one-shot HSE06 on r2SCAN+rVV10 orbitals and geometries predicts that a substrate-free ZrO₂ film 8 cation layers thick, cut parallel to the (001) plane of the tetragonal P42/nmc crystal (indices referred to a 3.6 × 3.6 × 5.2 Å cell, in-plane lattice parameters optimized, as-cut areas used, clean surfaces) (remark: not checked against measurements; the film left that phase as it relaxed, and what it became depends on the search; the k-mesh can miss a band edge) has an ionisation energy I (mean of top and bottom faces) of 9.03 eV, a mean of the top- and bottom-surface EAs of 3.40 eV and a calculated band gap (counting any surface states) of 5.6 eV.
LC-ωPBE-D3(BJ)/SMD//B3LYP-D4 with no outer waters predicts that the ligand exchange [Mn(H₂O)₆]³⁺ + Cl⁻ → [MnCl(H₂O)₅]²⁺ + H₂O in water (remark: the same calculation in ωB97M-V/SMD missed its lab check; the method's mean absolute error on like measurements is 8.8 log units) has a log10 of the complex formation constant at 25 °C of 16.8.
optB88-vdW//r2SCAN+rVV10 gives the reaction [C2H2N3]* + Mo(CO)6 → [C2H2N3]Mo(CO)5* + CO at a full inhibitor layer of 1,2,4-triazole (bound by triazole + NH2* → C2H2N3* + NH3; 3.4 per nm²) on amorphous Si₃N₄, surface groups: 4.3 NH₂/nm² + 4.3 NH/nm² (surface cell area 1.16 nm²) (remark: not checked against measurements; its edge-sharing tetrahedra may be unusually reactive; one patch of a glass that a learned potential made; the slab has a lower form) an ETS − E(separated reactants) of 0.47 eV, an activation barrier from the adsorbed state of 1.27 eV, an adsorbed-product state energy with respect to the isolated reactants of -0.23 eV and a reaction energy to the fully separated products, referenced to the separated reactants of 0.00 eV.
RPBE//r2SCAN+rVV10 gives the etch step (*O)3Si(OH) + H2O(g) + H2O(g) → (*O)2Si(OH)2 + *OH + H2O(g) (H2O breaking the Si-O back bond, with a second H2O as the proton's relay) on OH-covered SiO₂ (101) surface (α-cristobalite model) with 4.9 (Si-O)3Si-OH groups per nm² (1.63 nm² supercell) (remark: r2SCAN+rVV10 missed its lab check on barriers; a better way to the gas may need less; a higher saddle may lie on the way) a max_(i<j) (Ej − Ei) along the reaction path, including desorption of 1.89 eV.
GGA-PBEsol predicts that wurtzite Zn₀.₆₇Mg₀.₃₃O with 16.7% Be on the cation sublattice (zero pressure, one Zn₂₄Mg₁₆Be₈O₄₈ SQS, single-domain state) (remark: the same calculation in r2SCAN+rVV10 missed its lab check) has a piezoelectric coefficient d33 of 13.0 pm/V, a piezoelectric coefficient d31 of -6.0 pm/V, a piezoelectric coefficient d15 of -8.9 pm/V and a d33,f with in-plane substrate clamping, along c of 6.79 pm/V.
RPBE//rev-vdW-DF2 gives RuH(PF₃)₃(ads) → Ru(PF₃)₃(ads) + H(ads) on Al-terminated RuAl(100) (remark: this method puts whole depositions too far uphill) a ΔE_rxn (species adsorbed separately) of -0.57 eV.
GGA-PBEsol predicts that Ti at the Σ11 (332)[11̄0] symmetric tilt grain boundary in bcc Mo (area per solute atom of 0.93 nm²) (remark: the same calculation in r2SCAN missed its lab check) has an energy change on moving the solute from a substitutional site in bulk Mo to the most stable segregation site of 0.13 eV.
transition-state theory on rev-vdW-DF2//r2SCAN+rVV10 predicts that the reaction Si2H6(g) → SiH3* + SiH3* (dissociative adsorption) at the two atoms of one dimer (bare Si and bare Si) on otherwise H-covered Si(001)-2×1, with one Sb atom in the nearest like top site that isn't bonded to the site (no H on Sb, 2.36 nm² cell) (remark: r2SCAN+rVV10 missed its lab check on barriers) has a log10 of the reaction rate per free site in s⁻¹ from the gas at 1 Torr and 400 °C of 1.4, a log10 of the reaction rate per free site in s⁻¹ from the gas at 1 Torr and 600 °C of 1.6, a log10 of the reaction rate per free site in s⁻¹ from the gas at 1 Torr and 800 °C of 1.8, a log10 of the reaction rate per free site in s⁻¹ from the gas at 1 Torr and 1000 °C of 1.9, a log10(k/s⁻¹) from the adsorbed state at 400 °C of 9.3 and a log10(k/s⁻¹) from the adsorbed state at 600 °C of 10.1.
r2SCAN meta-GGA predicts that the N-for-O substitution in amorphous In-Ga oxide with 3 In to every 1 Ga (O site with Ga–O = 1.95 Å and In–O = 2.14, 2.26, 2.45 Å before defect formation) (remark: a learned potential made the glass; not checked against measurements, and a related check on crystals missed; the RPA puts such levels lower in energy; one site in one model) has a (1+/1-) transition level below the conduction band of 0.49 eV.
LAK on r2SCAN geometries predicts that an In atom (bonded to 6 O; 2.61 Å from the defect) at interstitial H (charge +1; as a hydroxyl; nearest metals Zn at 2.6 Å, In at 2.6 Å, In at 2.8 Å, Zn at 2.8 Å and Ga at 3.0 Å) in a-In–Ga–Zn–O with cation ratio In:Ga:Zn = 1:1:2 (remark: such values missed their lab check, which had only other elements; a learned potential made the glass) has a ¹¹⁵In quadrupolar coupling constant C_Q of 124 MHz.
HSE06 + Boltzmann transport with a constant relaxation time predicts that AsMgPt₅ (space group P4/mmm, #123) (r2SCAN-relaxed structure) (remark: the same calculation in r2SCAN missed its lab check on Hall coefficients for a constant mean free path) has an ordinary RH at 295 K (H ∥ a, low-field limit, negative if electron-like) of 3.74 ×10⁻¹⁰ m³/C, a RH (ordinary, B → 0, B ∥ c, T = 295 K, negative if electron-like) of 1.84 ×10⁻¹⁰ m³/C and a direction-averaged ordinary low-field Hall coefficient RH at 295 K (negative for electrons) of 3.10 ×10⁻¹⁰ m³/C.
optB88-vdW//r2SCAN+rVV10 gives the reaction HfCp(NMe2)3 → C11H22HfN3* + H* (by C-H scission; HfCp(NMe2)3 = (cyclopentadienyl)tris(dimethylamido)hafnium) at a full inhibitor layer of iodoethane (bound by EtI → C2H5* + I*; 2.7 per nm²), less one molecule per cell, on clean Cu(111) (surface cell area 1.48 nm²) (remark: not checked against measurements; a product has no bond to the surface, and might desorb) an adsorbed-product state energy with respect to the isolated reactants of -0.68 eV.
PBE0-D3(BJ) predicts that the gas-phase reaction Ti(NMe2)4 + H2O → Ti(NMe2)3(OH) + HNMe2 (remark: not checked against measurements; the barrier from the reactants' complex may be much higher) has a ΔH‡ (298 K), one step, relative to separated reactants of -0.7 kJ/mol and an entropy of activation at 298 K and 1 bar (elementary step, from separated reactants) of -164 J/(mol K).
transition-state theory on ωB97M-V//PBE0-D3(BJ) predicts that the gas-phase reaction Ni(dmamp)2 + HF → NiF(dmamp) + Hdmamp (dmamp: 1-dimethylamino-2-methyl-2-propoxo) (remark: not checked against measurements; the saddle lies below the separated products; a ground state's spin is unsure; spin-contaminated; the reactants first form a complex; the products need a change of spin; the barrier from the reactants' complex may be much higher) has a log10(k_obs/s⁻¹) under pseudo-first-order conditions, 100 Pa co-reactant, 200 °C of 6.1, a log10(k_obs/s⁻¹) under pseudo-first-order conditions, 100 Pa co-reactant, 300 °C of 5.6 and a log10(k_obs/s⁻¹) under pseudo-first-order conditions, 100 Pa co-reactant, 400 °C of 5.1.
HSE06 hybrid DFT predicts that the boron–boron complex (B(Si)–B(C)) in 4H-silicon carbide (space group P6₃mc, #186) (lowest-energy configuration for each charge state) (remark: the pair may not be bound; not checked against measurements) has a relaxation volume at charge -2, Fermi level at the top of the valence band of -0.8 Å^3, a trace of the relaxation volume tensor for q = -2, EF at the CBM of -1.6 Å^3, a biaxial strain coefficient of the formation energy ((001) plane, tensile strain positive) in charge state -2, Fermi energy at the valence-band maximum of 86 meV/%, a strain sensitivity of the defect formation energy under [100] uniaxial tensile stress, signed minimum over orientations (q = -2, Fermi level at VBM) of 32 meV/% and a formation energy change per unit tensile strain under [100] uniaxial stress, highest value over orientations, q = -2, EF at the valence band maximum of 38 meV/%.
PBEsol (partly with r2SCAN force constants) + T-matrix and Boltzmann transport gives boron replacing arsenic (B(As)) in zincblende gallium(III) arsenide (space group F4̄3m, #216) (charge state -2, free-carrier scattering neglected) (remark: the same calculation in r2SCAN missed its lab check on dopants that give free carriers; the defect's scattering is probably a little low) a defect concentration at which κ_latt(300 K) is 10% below its defect-free value of 3e+19 cm⁻³ and a defect concentration at which κ_latt(300 K) is 50% below its defect-free value of 5.2e+20 cm⁻³.